DFT results

| Compound | Space group | System | Method | Result |
|---|---|---|---|---|
| NiCr2O4 | Fd-3m | neutral Cr-on-Ni antisite, 28-atom cell, from the pure elements | GGA-PBEsol | E_f -0.58 eV |
| ordered Sn₀.₅Si₀.₅C(101̄0) surface | P6₃mc | 5.8 Å film | GGA-PBE | theoretical minimum vertical band gap 0.467 eV |
| ordered LiTa₀.₅Nb₀.₅O₃ | R3 | neutral Li interstitial, 40-atom cell, from the pure elements | r²SCAN | E_f -0.37 eV |
| ordered Sr₀.₅Ca₀.₅Zn₂P₂ | C2/m | - | GGA-PBEsol | enthalpy of formation -0.71 eV/atom |